We ran PBEsol on the band of the antisymmetric deformation of CH3 bonded to N (4 modes per cell) at the reacting site after the step SiMe3(NMe2) → SiMe3* + NMe2* on pristine Au(111) slab (1.2 nm² surface cell) (remark: such values missed their lab check in r2SCAN+rVV10; the real surface's full reconstruction is left out; the product may have lower forms) and found that its intensity-weighted band centre (harmonic) is 1395 cm^-1.
We ran r2SCAN on r2SCAN+rVV10 geometries on As-doped γ-InSe (space group R3m), 6.25% As on the Se sublattice, 1.1×10²¹ cm⁻³ (3D bulk layered phase, charge-neutral ordered dopants, site bonded to 3 In, lower half of its layer along z, undoped r2SCAN+rVV10 cell, 3m dopant site, no spin-orbit) (remark: not checked against measurements; another form is close in energy, and other methods may prefer it) and found that its fraction of spectral weight remaining in the unfolded band at the Fermi surface (FS) is 61 %, its fraction of the band's weight on arsenic at the Fermi surface is 19 % and its host band weight on the substitution site before doping (at the Fermi surface) is 4.4 %.
We ran LAK on r2SCAN+rVV10 geometries on 2H-MoS₂ (P63/mmc) doped on the S site to I/(I + S) = 6.25% (2.3×10²¹ cm⁻³) (bulk layered structure, periodically repeated neutral impurities, r2SCAN+rVV10 lattice of the pure host, spin-orbit coupling not included) (remark: not checked against measurements) and found that its energy shift of the top of the valence band on doping, with the cores of the host atoms lined up is 0.001 eV, its fraction of spectral weight preserved at the valence band edge is 93 %, its I character of the VBM is 0.4 %, its CBM energy of the doped crystal relative to the pristine CBM, after alignment at the host cores is -0.204 eV, its spectral weight retained by the conduction band edge is 86 % and its atom-projected weight of I at the conduction band edge E_C is 5.0 %.
We ran PBE0-D3(BJ)//ωB97X-D3(BJ) on the gas-phase protolysis Ta(CH3)3Cl2 + N2H4 → Ta(NH2NH)(CH3)3Cl + HCl (remark: the same calculation in ωB97M-V missed its lab check on transition metals' reaction enthalpies) and found that its ΔH_rxn at 298 K is 15.8 kJ mol⁻¹.